First-principles data

Task: estimate the B3LYP-D4/C-PCM with 12 explicit outer waters result for VO(NO3)(H2O)4⁺ (aq) (octahedral, doublet, ligand bound by 1 O; ligand, in any protonation state: nitrate).
Answer: average V–O bond distance to the ligand 2.040 Å, mean bond length ⟨V–O_oxo⟩ 1.592 Å, average V–OH₂ bond length 2.087 Å, count of donated hydrogen bonds to outer-sphere water 7 and number of solute–outer water hydrogen bonds with the solute as acceptor 3